When Cu1 Ni1 Sb2 Sr2 (P$\bar{6}$m2) is calculated with PBEsol+SOC, the phonon-limited resistivity at 300 K is 25 μΩ cm.

We ran r²SCAN on Al4 Ge2 Ni1 Y1 (R$\bar{3}$m) and found that its phonon energy below which half of the resistivity at 77 K lies is 20 meV.